First-principles data

## Sn$_{2}$Nb$_{8}$Ge (space group C2/m)
DFT-r2SCAN results
product of resistivity and electron mean free path along the least favourable axis: 31.4 ×10⁻¹⁶ Ω m²

## IrNb$_{3}$N (space group Cmcm)
DFT-r2SCAN results
formation energy: -0.81 eV atom⁻¹

## SnAl$_{4}$Au$_{3}$Ca$_{2}$ (space group P-4m2)
DFT-r2SCAN results
L* (CIELAB colour): 79
CIELAB a*: 1
b* value: 3
C* (CIELAB color): 3

## Sc5Ru4Rh (space group P4/mmm)
DFT-r2SCAN results
N(E$_{F}$): 0.59 per eV per atom